Calculations on a Va_In center in bixbyite In₂O₃ (charge +2, spin 3/2, on the In site with 6 O at a mean 2.19 Å, about C2 symmetry, nucleus: In with 5 O at 2.10 to 2.19 Å, 4.57 Å from the atom with the most spin, mean of 2 alike) with DD-PBE0 on HSE06 geometries (remark: a lower, rearranged state exists; the state is in doubt; the ground state is unsure) yield an indium-115 quadrupole coupling constant eQV_zz/h of 290 MHz and an integrated spin magnetization in the atom's Voronoi volume of -0.001 electrons.